DFT results

DFT (r2SCAN) gives Mo4 Ni5 Si3 (space group P2/m, monoclinic) a magnetization M of 0.04 μB per atom.